DFT results

| crystal | symmetry | system | functional | remark | result |
|---|---|---|---|---|---|
| hexagonal Sr5Ga2Al3Sn | P-6m2 | V_Al^0, simulation box of 33 atoms | r2SCAN | - | avg. 1NN radial relaxation around the defect (+ outward, − inward) 0.002 Å; maximum host-atom displacement 0.263 Å |
| cubic Hf3V | Fm-3m | - | r2SCAN | doubtful: the cell and its end members may not have kept one structure | mixing energy relative to V and Hf in the Im-3m structure 129.4 meV/atom |
| hexagonal Pt2B | P63/mmc | Co_Pt, substitution level 1/16 | AM05 | doubtful: it includes the strain energy of another functional's geometry | energy of substitution 0.6 eV |
| orthorhombic GeO2 (010) surface | Pna21 | 10.8 Å thick layer | PBEsol | - | surface energy per unit area 1.5 J/m2 |
| YPt6Ga | P4/mmm | neutral Pt vacancy (next to 2 Ga, 8 Pt and 2 Y), 32-atom cell, from the pure elements | MACE-MPA-0 (machine-learned potential) | - | formation enthalpy 1.3 eV |
| trigonal U2SbN2 (11-20) surface | P-3m1 | 7.6 Å thick layer | HSE06 | doubtful: it includes the strain energy of another functional's geometry | surface energy per unit area 0.9 J/m2 |
| LaZnHfAs3 | P21/m | neutral As vacancy (next to 2 Hf, 3 La and 1 Zn), 24-atom cell, from the pure elements | r2SCAN+rVV10 | - | formation enthalpy 2.7 eV |
| rhombohedral CaCu3SiGe3O12 | R-3 | - | HSE06 | - | bulk modulus B_0 247 GPa |